First-principles data

Crystal & System & Theory & Remark & Shortest Rh-Rh distance within the cluster [Å] & Net Bader charge on the cluster [e] & Adhesion energy against the free cluster frozen in this shape (positive if bound) [eV] \\
\hline
a 2-atom Rh cluster on bare C54-TiSi2(001) & lowest form found, including any reaction with the surface & r2SCAN+rVV10 & may include a change of the surface itself; it reacts with the surface, and a lower structure may well be missing; the thin slab distorts; the surface is metastable, as it has a lower form & 2.72 & -3.04 & 13.55 \\